Calculated properties

Within rMS-RPBEl, a neutral Sb vacancy in BaCaSb (P4/nmm) (24-atom cell, from the pure elements) (remark: doubtful: it includes the strain energy of another functional's geometry) is found to have a defect formation energy of 3.26 eV.